Ba3Si4P6 (space group P21/m), (010) surface by DFT (r2SCAN) => surface energy 0.78 J m⁻²
MnPd5 (space group P-62m) by DFT (r2SCAN) => largest local moment 4.23 μB, magnetization 0.73 T, magnitude of the spin polarisation of the Fermi-level density of states 49 %, E(lowest non-FM order) − E(FM) 6 meV per magnetic atom